Computed values

formula, symmetry, case, method, remark, surface energy per unit area [J/m²]
La5AgIn4, "P4/mmm, no. 123", "(110) face, 5.2 Å slab", BEEF-vdW, doubtful: it includes the strain energy of another functional's geometry, 0.75
YP5, P21/m, "(001) surface, 10.3 Å film", r2SCAN+rVV10, -, 1.73
Pd2Sn3, "P63/mmc, no. 194", "(0001) face, 6.5 Å slab", PET-OMat-S (machine-learned potential), -, 0.56
Ag2CdSiS3Te, "Cm, no. 8", "(010) face, 11.8 Å slab", optB88-vdW, doubtful: it includes the strain energy of another functional's geometry, 0.50
HfZrO4, I41/amd, "(110) surface, 3.6 Å film", DFT-PBEsol, -, 1.00
Pt7Pd2, "P-31m, no. 162", "(0001) face, 20.3 Å slab", PET-OMat-S (machine-learned potential), -, 1.38
PbFCl-type CeOCl, P4/nmm, "(100) surface, 4.0 Å film", DFT (r2SCAN), -, 0.41
Nb2Mo3, R-3m, "(11-20) surface, 9.0 Å film", r2SCAN+rVV10, -, 3.08
SrLa2, "P-3m1, no. 164", "(10-11) face, 9.3 Å slab", DFT-PBEsol, -, 0.67
Nb2MoZn, P4/mmm, "(110) surface, 11.5 Å film", r2SCAN+SOC, doubtful: it includes the strain energy of another functional's geometry, 2.33
Mg2Ni3As, "P63/mmc, no. 194", "(10-10) face, 4.3 Å slab", PET-OMat-S (machine-learned potential), -, 1.45
MgHg2SSe2, "Cmc21, no. 36", "(010) face, 10.9 Å slab", PET-OMat-S (machine-learned potential), -, 0.22
Hg2SSe, "I-42d, no. 122", "(110) face, 8.5 Å slab", DFT-PBEsol, -, 0.21
NbV6Mo2, "C2/m, no. 12", "(001) face, 8.7 Å slab", DFT-PBEsol, -, 3.02
FeRh4Si2, R-3m, "(10-11) surface, 6.9 Å film", hybrid DFT (HSE06), doubtful: it includes the strain energy of another functional's geometry, 2.11
La2AsTe, "P4/mmm, no. 123", "(110) face, 6.3 Å slab", HSE03, doubtful: it includes the strain energy of another functional's geometry, 0.49
Pd3Zn2Al2, R-3m, "(0001) surface, 20.4 Å film", DFT-PBEsol, -, 1.29
Fe6ZrGe4, "R-3m, no. 166", "(0001) face, 19.7 Å slab", r2SCAN+rVV10, not the ground state, 1.79
RhNbO4, "P2/c, no. 13", "(010) face, 5.7 Å slab", BEEF-vdW, doubtful: it includes the strain energy of another functional's geometry, 1.27
In2AsSb, I-42d, "(110) surface, 11.2 Å film", PET-OMAD-S (machine-learned potential), -, 0.46
Cs2PdS2, "Immm, no. 71", "(010) face, 14.7 Å slab", DFT (LDA), -, 0.60
Sc6C2Bi3, I4/mmm, "(101) surface, 13.0 Å film", BEEF-vdW, doubtful: it includes the strain energy of another functional's geometry, 0.92
AlTiTaO6, P42nm, "(100) surface, 4.6 Å film", hybrid DFT (HSE06), -, 1.00
Mg4La2NiAu, "Amm2, no. 38", "(110) face, 9.7 Å slab", hybrid DFT (HSE06), doubtful: it includes the strain energy of another functional's geometry, 1.14
Zr3CoGe2, Pnma, "(001) surface, 5.2 Å film", DFT (r2SCAN), -, 1.76
Sc3Se2S, "Immm, no. 71", "(001) face, 22.8 Å slab", MACE-MPA-0 (machine-learned potential), -, 0.59
K2N2Cl, "C2/m, no. 12", "(010) face, 12.6 Å slab", PET-MAD-S 1.6 (machine-learned potential), -, 0.31
V2AuS4, Imm2, "(110) surface, 15.3 Å film", hybrid DFT (HSE06), doubtful: it includes the strain energy of another functional's geometry, 0.76
ZrZn3, "P63/mmc, no. 194", "(0001) face, 6.5 Å slab", DFT (LDA), doubtful: it includes the strain energy of another functional's geometry, 1.77
Ni4ZnAl, "C2/m, no. 12", "(100) face, 11.5 Å slab", HISS, doubtful: it includes the strain energy of another functional's geometry, 2.02
MoCu, "P4/mmm, no. 123", "(101) face, 8.7 Å slab", r2SCAN+SOC, -, 2.25
YSc2S3, "P-3m1, no. 164", "(11-20) face, 3.7 Å slab", DFT-PBEsol, -, 1.17